{"formula": "SiMe3(OMe) adsorbed on α-quartz SiO2(0001) with 9.7 geminal silanols per nm²", "case": "associative (non-dissociative) adsorption at 0.70 nm⁻²", "xc": "ωB97M-V//r²SCAN+rVV10", "remark": "the same calculation in r2SCAN+rVV10 missed its lab check", "adsorption energy (negative if bound) [eV]": -0.65}